DFT results

At the BEEF-vdW + harmonic transition-state theory on rescaled rev-vdW-DF2 geometries and vibrations level, outward diffusion of F at the Al-terminated θ-CuAl2(001) surface (1.4 F atoms/nm², from its most stable site 2.15 to 5 Å deep to that up to 2.15 Å deep) (remark: not checked against measurements) shows a log₁₀[k(200 °C)/s⁻¹] of 6.1, a log₁₀[k(300 °C)/s⁻¹] of 7.3 and a log₁₀[k(400 °C)/s⁻¹] of 8.1.

According to r2SCAN ΔSCF on HSE06 geometries, an N atom (bonded to 1 Si at 1.83 Å and 3 Ga at 1.93 to 1.96 Å; 3.1 Å from the defect's centre; 0.7 Å into the GaN from the interface at the N face (000-1) of GaN) at an N dangling bond (backed by three Ga) with O in place of the N (charge 0; 1.1 Å into the GaN from the interface at the N face (000-1) of GaN) in a stack of SiO2/GaN stack with interfaces on the polar GaN faces (remark: atoms' shifts narrowly missed their lab check; one small model of the interface) has a ΔE_B(N 1s) relative to the same atom in the defect-free system of 0.09 eV.

According to PBEsol on HSE06 geometries, an interstitial Mn atom (Mn_{i}) in zinc blende Si0.5Ge0.5 (an ordered alloy, charge 0, spin 3/2, about C3v symmetry, nucleus: Mn with 4 Si at 2.43 to 2.53 Å and 6 Ge at 2.77 to 2.86 Å, part of the defect and with the most spin) (remark: not checked against measurements; the ground state is unsure) has a nuclear quadrupole coupling constant of ⁵⁵Mn of 24.5 MHz.

At the r²SCAN level, one Ge atom inserted into an a-C:H network containing 36% hydrogen (charge state +1, averaged over the lowest-energy site in each cell) (remark: the glass is a bond-switching model; charge or spin leaves the guest in some cells) shows a net atomic charge of Ge from Bader analysis of 0.78 e and a total spin moment M_tot of 1 μ_B.

According to HSE06 on r2SCAN geometries, an O atom (bonded to 3 In at 2.06 to 2.20 Å) in amorphous In-Ga oxide (In:Ga = 2:1) (defect-free, quenched sample 4) (remark: such values missed their lab check; a learned potential made the glass) has a NQCC C_Q for ¹⁷O of 4.73 MHz.

At the HSE06 level, a complex of Mg-site B and a missing Mg atom (BMg–VMg) in rock salt MgO (charge 0, spin 1/2, about Cs symmetry, nucleus: O with 6 Mg at 2.08 to 2.14 Å, 2.95 Å from the atom with the most spin, mean of 2 alike) (remark: HSE06, which gave the structure, may spread the hole too far) shows a smallest-magnitude principal value of the ¹⁷O hyperfine tensor of 3.06 MHz, a ¹⁷O HFC principal value A_ii (second largest in magnitude) of 3.09 MHz, a ¹⁷O HFC principal value A_ii (greatest in magnitude) of -13.4 MHz and a core spin-polarisation contribution to A_iso(¹⁷O) of 4.43 MHz.

According to ωB97X-D3(BJ), gaseous Hf(NMe2)3(SMe) (name: tris(dimethylamido)(methanethiolato)hafnium) has a Hirshfeld charge on Hf of 0.64 e, a lowest net charge (Hirshfeld) on an individual dimethylamide ligand of -0.14 e, a highest Hirshfeld charge on an NMe2 ligand of -0.11 e and a q_Hirshfeld(SMe) of -0.24 e.

According to rev-vdW-DF2//r2SCAN+rVV10, the reaction H2O(g) → O(surface) + H2(g) on initially bare Rh(111), after adsorbing 24.1 O per nm² (0.75 nm² cell) (remark: r2SCAN+rVV10 missed its lab check; a rebuilt layer, which a real surface needn't reach; r2SCAN+rVV10's magnetism here may be an artefact) has an integral reaction energy at this coverage, averaged from zero coverage of 1.12 eV.

At the BEEF-vdW on rescaled rev-vdW-DF2 geometries level, nitrogen ingress at the stepped (10-15) face of ruthenium (1.0 N/nm², most stable site at depth ≤ 2.15 Å → most stable site at 2.15–4.3 Å depth) (remark: not checked against measurements; not the effective barrier, as the route passes a lower minimum that would trap the atom) shows an E_TS − E_IS without zero-point energy of 2.41 eV.

According to HSE06 at r2SCAN's lattice, a complex of Si-site C and an interstitial Cu atom (C_{Si}–Cu_{i}) in alpha-quartz SiO2 (charge 0, C1 symmetry, local vibrational mode: the 3rd highest of 3, in a phonon gap) (remark: its lab check passed, but had no case like this) has a harmonic vibrational wavenumber of 964 cm⁻¹.

At the r2SCAN+rVV10 level, the antipolar Pbca polymorph of Hf0.5Zr0.5O2 containing 3.12% yttrium in its cation sublattice and 1.56% hydrogen in its anion sublattice (relaxed lattice parameters and positions (zero stress), one Zr16Hf15YO63H SQS, no configurational averaging) shows an effective coordination number around Y of 6.9, an average bond distance of Y to its bonded neighbors of 2.250 Å, an effective coordination number around Hf of 6.9, an average bond distance of Hf to its bonded neighbors of 2.134 Å, an effective coordination number around Zr of 6.8 and an average bond distance of Zr to its bonded neighbors of 2.149 Å.

According to r²SCAN, an unsaturated bond on a Si atom bonded to three other Si atoms, close to the interface of HfSiO4 on Si(001) (0.5 Å into the Si from interface 2, the lower (001) face of Si against HfSiO4, total charge 0, reaction: Si• + H2O → Si-OH + H) (remark: one path at one site in one model; the released atom ends up bonded, not free; an end point may not be fully relaxed; more than one step, with one saddle converged; not checked against measurements) has an E_TS relative to neutral DB + H2O(g) of 0.63 eV.

According to r2SCAN ΔSCF on r2SCAN+rVV10 geometries, a surface O atom (bonded to H and 2 Ti; 1.4 Å below the adsorbate-free surface's top heavy atom) beside intact adsorbed Hf(NMe2)4 on hydroxylated anatase TiO2(001) at a terminal OH coverage of 4.7 nm⁻² (at a coverage of 0.78/nm²) (remark: its lab check passed, but had no case like this; the real surface's full reconstruction is left out; at best metastable, as a reacted form is lower) has an O 1s binding energy (referenced to the vacuum level of the adsorbate-free surface, calibrated to one measured line) of 536.57 eV, an O 1s core-level shift with respect to the substrate line of 0.91 eV, an O 1s initial-state shift vs. the substrate line of -0.11 eV and a final-state component of the O 1s CLS (referenced to the substrate line) of 1.02 eV.

At the optB88-vdW//rev-vdW-DF2 level, the reaction RuCl2(CO)3* → RuCl2(CO)2* + CO* on Ru/Si-terminated CsCl-type RuSi(110) precovered with 16.5 Ru per nm² (surface cell area 0.97 nm²) (remark: the same calculation in rev-vdW-DF2 missed its lab check on clean surfaces' barriers; the surface itself rearranges; the program warned about an electronic state) shows a transition-state level on the energy profile, with the gas-phase reactant as zero of -5.48 eV and a coverage-induced shift of the transition-state energy from its clean-surface value, both relative to the gas phase of -2.82 eV.

At the r²SCAN level, a Zn atom (with a share of the trapped electrons; neighbours O at 1.91 and 1.91 Å; nearest metal Ga at 2.45 Å; 1.52 Å from the defect) at an O vacancy (charge 0; the missing O was bonded to 1 Ga and 3 Zn; nearest metals Zn at 1.5 Å, Ga at 1.6 Å, Zn at 2.0 Å, Zn at 2.7 Å and Zn at 3.5 Å) in amorphous InGaZnO_x (In/Ga/Zn molar ratio 1/3/6) (remark: not checked against measurements; a learned potential made the glass; with the core hole its sign may differ) shows an initial-state zinc 1s core-electron binding energy minus its mean value in the film without defects of 1.05 eV and a change in the atom's initial-state Zn 1s binding energy on introducing the defect of 0.38 eV.

According to transition-state theory with Eckart tunneling on ωB97M-V//ωB97X-D3(BJ), the gas-phase ligand exchange CoCl2 + Al(N(CH3)2)3 → Co(N(CH3)2)Cl + Al(N(CH3)2)2Cl (remark: not checked against measurements; in ωB97M-V at 300 °C it's limited by collisions, so only an upper bound; part of the path wasn't followed, so the barrier may be higher; overstated, as the saddle lies below the reactants; the pair may be trapped as a complex) has a base-10 logarithm of the high-pressure-limit probability of reaction per collision at 100 °C of 0.0, a base-10 logarithm of the high-pressure-limit probability of reaction per collision at 200 °C of 0.0, a base-10 logarithm of the high-pressure-limit probability of reaction per collision at 300 °C of 0.0 and a base-10 logarithm of the high-pressure-limit probability of reaction per collision at 400 °C of 0.0.